First-principles data

cubic LuRh₃B (Pm3̄m, no. 221) by r2SCAN+rVV10 → photon-energy span of the hyperbolic band 0.00 eV, chroma C* 8, CIE 1976 lightness (L*) 78, CIELAB a* 3, CIE 1976 colour parameter b* -8, smallest principal value of ħω_p 3.65 eV
cubic Na₂Te (sodium telluride) (Fm3̄m, no. 225) by r2SCAN+rVV10 → pressure derivative of the average refractive index (dn/dP) 5.20 10⁻³ per GPa, maximum stress-optic constant C 10.34 per TPa, maximum acousto-optical figure of merit n⁶p²/(ρv³) for longitudinal sound waves 1.35 10⁻¹⁵ s³/kg, max. Brillouin FOM (n⁷p²/ρv) 34.0 10⁻⁹ m² s/kg
BaCaTi2O6 (Amm2), no spin by r2SCAN+rVV10 → crystal density 4.93 g/cm^3, cohesive energy of the solid 6.60 eV per atom
MgCrMoO4 (P4122) by r2SCAN+U (remark: the magnetic order is undecided) → magnetic moment per atom 0.21 μB/atom
La3Sb (Pm-3n) by DFT (r2SCAN) → crystal density 6.76 g/cm^3, cohesive energy of the solid 4.18 eV per atom, DOS at E_F 1.006 per eV per atom
orthorhombic BaAg₂Te₂ (Pnma, no. 62) by DFT (r2SCAN) → magnetic moment per atom 0.00 μB/atom
triclinic Rb₂NbO₃(OH) (P1, no. 1) by DD-r2SCANH with spin-orbit coupling → energy by which the lowest direct gap exceeds the band gap with the DD-r2SCANH functional 0.45 eV
monoclinic Na₃BO₃ (sodium orthoborate) (P2₁/c, no. 14) by DFT (r2SCAN) → ε_s 5.9
trigonal Au₂Sb₄Te₃ (P3̄m1, no. 164) by DFT (r2SCAN) → crystal density 8.49 g/cm^3, energy relative to competing phases 98 meV/atom, cohesive energy of the solid 2.66 eV per atom, DOS at E_F 0.40 per eV per atom
PbNb5Se8 (C2/m) by r2SCAN, for the best-conducting or the mean polarisation (remark: above a zero of ε1 at 0.75 eV that is too damped to count) → lowest plasmon energy ħω_p (highest-conductivity or averaged polarization) 20.89 eV
orthorhombic SrCaInN (Pmmn, no. 59) by r2SCAN+rVV10 → magnetic moment per atom 0.00 μB/atom
NaBaTeF (P4/nmm) by DFT (r2SCAN) → formation energy per atom -2.52 eV per atom
trigonal Ag₂TeBr₆ (P3̄1m, no. 162) by hybrid DFT (HSE06) → computed smallest direct gap 2.70 eV
cubic NiPtBe₂ (Fm3̄m, no. 225) by DFT (PBEsol) → line resistivity at 8 nm linewidth and 300 K (square cross-section) 21.6 uOhm cm
L12 MnNi3 (Pm-3m) by DFT (r2SCAN) → √⟨v_F²⟩ 5.79 10⁵ m/s, majority-spin plasma frequency squared minus minority-spin plasma frequency squared 19.4 eV²
monoclinic SrAs₂ (P2₁/m, no. 11) by r2SCAN+rVV10 → photon-energy span of the hyperbolic band 0.00 eV, chroma C* 3, CIE 1976 lightness (L*) 66, CIELAB a* 3, CIE 1976 colour parameter b* -1, solar absorptivity of a planar surface 63 %